compound; system; method; remark; result
H-elimination step cyclo[CCCHCH(O)CHCH]* → cyclo[CCCHCCH(O)CH]* + H* on an Ir(100) slab; -; rev-vdW-DF2; not checked against measurements; reaction energy for separately adsorbed reactants and products 0.94 eV
otherwise H-covered Ge(001)-2×1; reaction Si2Cl6(g) → SiCl3* + SiCl3* (dissociative adsorption) at the two atoms of one dimer (bare Ge and bare Ge), 2.56 nm² cell; r2SCAN+rVV10; "not checked against measurements; other bonds change too"; reaction energy with the separated reactants as the zero of energy, to the product -2.42 eV
decomposition of adsorbed Ta(CH₃O)₂(NH₃) to adsorbed Ta(CH₃O)₂(NH₂) and adsorbed H on the nitrogen-terminated (101̄1) face of ε-TaN; -; rev-vdW-DF2; this method puts whole depositions too far uphill; reaction energy for separately adsorbed reactants and products -1.40 eV
CHNH* → CNH* + H* on Al/Ru-terminated RuAl(110); -; RPBE//rev-vdW-DF2; not checked against measurements; reaction energy for separately adsorbed reactants and products -0.06 eV
the reaction CH2C(C)NCCHN* → CHC(C)NCCHN* + H* on Co/Si-terminated CoSi2(110); -; RPBE//rev-vdW-DF2; not checked against measurements; reaction energy for separately adsorbed reactants and products 0.25 eV
the reaction AlFI3* → AlI3* + F* on Al-terminated D023-ZrAl3(110); -; r2SCAN+rVV10//rev-vdW-DF2; this method puts whole depositions too far uphill; reaction energy for separately adsorbed reactants and products -0.72 eV
the reaction SiH4* → SiH3* + H* on Rh(111) precovered with 11.9 F per nm²; 1.01 nm² cell; optB88-vdW//rev-vdW-DF2; "not checked against measurements; it may split as it lands; an adsorbed state may be short-lived"; reaction energy for separately adsorbed reactants and products 0.71 eV
reaction Al(dmap)Cl* → AlCl* + dmap* on Al/Cu-terminated θ-CuAl2(101); dmap: 1-dimethylamino-2-propoxide; rev-vdW-DF2; this method puts whole depositions too far uphill; reaction energy for separately adsorbed reactants and products 0.62 eV
the reaction PF* → F* + P* on Al-terminated NiAl(100); -; RPBE//rev-vdW-DF2; not checked against measurements; reaction energy for separately adsorbed reactants and products -1.83 eV
splitting of CHCHCC* into CHCC* + CH* on the mixed silicon/titanium-terminated Ti₅Si₃(0001) surface; -; r2SCAN+rVV10//rev-vdW-DF2; "not checked against measurements; run without spin, with rev-vdW-DF2's change with spin added; the program warned about an electronic state"; reaction energy for separately adsorbed reactants and products -0.88 eV